- NiMn (P-6m2): DFT (PBEsol) (remark: not the ground state; doubtful) formation energy 0.05 eV per atom